DFT results

MACE-MPA-0 (machine-learned potential) run on tetragonal strontium titanium trioxide (space group No. 140), Ce substitutional on Ti, sublattice concentration 1/8 finished: substitution energy E_sub = 0.95 eV
OFR2 run on Zr4N (space group Pm-3m), O substituting for N, 1 in 8 (remark: doubtful: it includes the strain energy of another functional's geometry) finished: substitution energy E_sub = -1.92 eV
MACE-MPA-0 (machine-learned potential) run on Ga1 Ir3 Si4 Y2 (space group No. 21), Pb substitutional on Si (site 3 of 3), sublattice concentration 1/12 finished: substitution energy E_sub = 1.66 eV
MACE-MPA-0 (machine-learned potential) run on MoB (molybdenum monoboride) (space group No. 15), Au substitutional on Mo, sublattice concentration 1/14 finished: substitution energy E_sub = 3.47 eV
DFT-PBEsol run on Ga2 P1 Sb1 (space group No. 122), S substitutional on P, sublattice concentration 1/10 finished: substitution energy E_sub = 0.41 eV
rev-vdW-DF2 run on Cu1 Ga1 Zr1 (space group No. 216), Hf substitutional on Zr, sublattice concentration 1/8 (remark: doubtful: it includes the strain energy of another functional's geometry) finished: substitution energy E_sub = 0.24 eV
mBEEF run on L12 Pt3Sn, Ti substitutional on Sn, sublattice concentration 1/8 (remark: doubtful: it includes the strain energy of another functional's geometry) finished: substitution energy E_sub = -2.31 eV
DFT (r2SCAN) run on Ba5 Pd2 Sn1 (space group No. 69), Sr substitutional on Ba (site 3 of 3), sublattice concentration 1/20 finished: substitution energy E_sub = -0.09 eV
DFT (r2SCAN) run on phi-AgIn2 (space group No. 140), vanadium substitutional on In, sublattice concentration 1/16 finished: substitution energy E_sub = 1.10 eV
DFT-PBEsol run on Sn2 Zn1 (space group No. 225), Cu substitutional on Zn, sublattice concentration 1/8 finished: substitution energy E_sub = -0.20 eV
SevenNet-0 (machine-learned potential) run on InGa5As4Sb2 (space group Pmm2), Si substituting for Ga (site 3 of 5), 1 in 10 finished: substitution energy E_sub = 0.75 eV
PET-OMAD-S (machine-learned potential) run on La2Pt3GaSi4 (space group C222), Ba substituting for La, 1 in 6 finished: substitution energy E_sub = 1.46 eV
DFT (r2SCAN) run on 2H-tantalum(IV) selenide (space group No. 194), Au substitutional on Ta, sublattice concentration 1/8 (remark: doubtful: it includes the strain energy of another functional's geometry) finished: substitution energy E_sub = 3.15 eV
MACE-MPA-0+D3(BJ) (machine-learned potential) run on orthorhombic lanthanum gallium oxide (space group No. 62), Eu substitutional on La, sublattice concentration 1/8 finished: substitution energy E_sub = 1.71 eV
DFT (r2SCAN) run on F1 Na3 Te1 (space group No. 221), S substitutional on Te, sublattice concentration 1/8 finished: substitution energy E_sub = -0.05 eV
OFR2 run on In5AlP5Sb (space group P3m1), S substituting for P (site 2 of 5), 1 in 15 (remark: doubtful: it includes the strain energy of another functional's geometry) finished: substitution energy E_sub = 0.22 eV
DFT-PBEsol run on Ge1 Si1 (space group No. 8), Mn substitutional on Si (next to 3 Ge and 1 Si), sublattice concentration 1/18 finished: substitution energy E_sub = 2.10 eV
r²SCAN-L run on C4 Nb2 Si1 Ti1 (space group No. 156), Bi substitutional on Nb (site 2 of 2), sublattice concentration 1/8 (remark: doubtful: it includes the strain energy of another functional's geometry) finished: substitution energy E_sub = 3.84 eV
PET-OMat-S (machine-learned potential) run on Pd5 Pt1 (space group No. 187), Fe substitutional on Pd (site 2 of 3), sublattice concentration 1/45 finished: substitution energy E_sub = -0.81 eV
PET-OMat-S (machine-learned potential) run on Cu3SbSe4 (space group I-42m), As substituting for Cu (site 1 of 2), 1 in 12 finished: substitution energy E_sub = 1.31 eV
DFT (r2SCAN) run on Nb4 Sn3 (space group No. 139), Ga substitutional on Sn (14-fold site), sublattice concentration 1/15 (remark: doubtful) finished: substitution energy E_sub = -0.21 eV
DFT-PBEsol run on CsReF8 (cesium octafluororhenate(VII)) (space group No. 129), K substitutional on Cs, sublattice concentration 1/4 finished: substitution energy E_sub = 0.34 eV
DFT-PBEsol run on Cu2SiS3 (space group Cmc21), Ga substituting for Cu, 1 in 12 finished: substitution energy E_sub = 1.52 eV
r²SCAN+rVV10 run on Nb3 S4 (space group No. 176), Zr substitutional on Nb, sublattice concentration 1/12 finished: substitution energy E_sub = -1.09 eV
r²SCAN+rVV10 run on La2NiGeO6 (space group C2/m), Al substituting for Ge, 1 in 4 (remark: not the ground state; doubtful: it includes the strain energy of another functional's geometry) finished: substitution energy E_sub = -2.51 eV
MACE-MPA-0 (machine-learned potential) run on Ca1 Mg2 Pd9 (space group No. 123), Pt substitutional on Pd (site 3 of 4), sublattice concentration 1/18 finished: substitution energy E_sub = -0.20 eV
DFT (r2SCAN) run on Au1 In1 Mg2 (space group No. 123), Pb substitutional on In, sublattice concentration 1/8 finished: substitution energy E_sub = 0.24 eV
DFT (r2SCAN) run on Cu2In (space group Fd-3m), Ga substituting for In, 1 in 8 finished: substitution energy E_sub = 0.24 eV
DFT-PBEsol run on Co7 Ge6 Ti4 (space group No. 229), As substitutional on Ge, sublattice concentration 1/12 finished: substitution energy E_sub = -0.09 eV
r²SCAN+rVV10+SOC run on O6 Ta3 W1 (space group No. 146), Mo substitutional on Ta (site 3 of 3), sublattice concentration 1/12 (remark: doubtful: the cells may differ in a second way, such as a distortion that only some of them made, so their differences needn't come from the stated change) finished: substitution energy E_sub = -0.46 eV
PET-OMat-S (machine-learned potential) run on Ti2GaC MAX phase (space group P63/mmc), Cu substituting for Ti, 1 in 16 finished: substitution energy E_sub = 3.07 eV
hybrid DFT (HSE06) run on Sr2Pd4CuSi3 (space group P-4m2), Ga substituting for Si (4-fold site), 1 in 12 (remark: doubtful: it includes the strain energy of another functional's geometry) finished: substitution energy E_sub = -0.21 eV